r²SCAN predicts that GeLi8O6 in No. 185 has a highest linear electro-optical (Pockels) coefficient of 1.09 pm/V, a maximum n³r of 5.00 pm/V and a maximum n³r/ε with ε along the applied field of 0.71 pm/V. HSE06 + spin-orbit coupling gives CB electrons in Cu2SSe3SnZn in No. 8 a thermoelectric power at 300 K and a carrier density of 1e+18 cm⁻³ of -216 uV/K, a thermoelectric power at 300 K and a carrier density of 1e+19 cm⁻³ of -77 uV/K and a thermoelectric power at 300 K and a carrier density of 1e+20 cm⁻³ of -48 uV/K. r²SCAN gives Mg3P2 in No. 137 (at a temperature of 600 K) a 50% quantile of the κL-weighted phonon frequency distribution of 65 cm^-1 and a 90% quantile of the κL-weighted phonon frequency distribution of 139 cm^-1. r²SCAN predicts that ekanite (Ca2O20Si8Th) has a max. thickness-shear k² of 0.1 %, a maximum e31,f of 0.11 C/m² and a maximum piezoelectric energy-harvesting figure of merit (FOM) of 0.18 GPa.